{"formula": "MgZnSc4O8", "sg": "F-43m", "xc": "PBEsol", "density [g/cm³]": 3.981, "avg. NN distance r_NN [Å]": 2.044, "cell length a [Å]": 8.721, "⟨d⟩ from the Sc site to its 6 NNs [Å]": 2.106}
{"formula": "La2SSe2", "sg": "P-6m2", "case": "ε_biax = +1.2% in the (10-10) plane", "xc": "GW (G₀W₀@PBE)", "calculated smallest direct gap [eV]": 2.476}
{"formula": "LiAu6Cd", "sg": "P4/mmm", "case": "+3% shear strain between [110] and [001]", "xc": "PBEsol", "remark": "doubtful", "N(E) within ~0.2 eV of E_F [states/eV per atom]": 0.302}
{"formula": "Ni2NCl", "sg": "P-4m2", "xc": "PBEsol", "average volume per atom [Å3/atom]": 12.4}
{"formula": "Al2AsSbO8", "sg": "P222", "xc": "HSE06@PBE", "calculated energy gap [eV]": 4.24}
{"formula": "CrHg2O4", "sg": "I4/mmm", "xc": "TPSS", "remark": "doubtful: it includes the strain energy of another functional's geometry", "formation enthalpy [eV/atom]": -0.76}
{"formula": "Mg2CdZnO4", "sg": "P4/mmm", "case": "-1.5% biaxial strain in the (100) plane, other dimensions held", "xc": "PW91", "remark": "without LO-TO splitting", "maximum zone-center phonon frequency (no LO-TO splitting) [cm^-1]": 588}
{"formula": "ordered LiCl0.75Br0.25", "sg": "Cmmm", "xc": "r2SCAN", "remark": "doubtful: it includes the strain energy of another functional's geometry", "formation enthalpy [eV/atom]": -2.01}
{"formula": "V3ScAs5", "sg": "P-62m", "case": "P = 2 GPa", "xc": "PBEsol", "N(E) within ~0.2 eV of E_F [states/eV per atom]": 0.758, "electron spin polarization in an energy window around E_F [%]": 32.06, "maximum site-projected spin moment [Bohr magnetons]": 0.813}
{"formula": "4H-zinc sulphide", "sg": "P63mc", "measured": "a = 3.82, c = 12.48 Å (4H); ZnS (phase not stated): density = 4 g/cm³ (powder, typical pigment grade)", "xc": "r2SCAN", "cell length a [Å]": 3.810, "c [Å]": 12.47, "density [g/cm³]": 4.130, "avg. NN distance r_NN [Å]": 2.334}
{"formula": "Fe8WMoTi2", "sg": "P3m1", "xc": "PBEsol", "remark": "doubtful", "N(E) within ~0.4 eV of E_F [states/eV per atom]": 1.317, "electron spin polarization in an energy window around E_F [%]": 1.88, "maximum site-projected spin moment [Bohr magnetons]": 0.789}
{"formula": "Co3Ti3GeSi2", "sg": "P-62m", "case": "P = 12 GPa", "xc": "PBEsol", "average volume per atom [Å3/atom]": 12.2}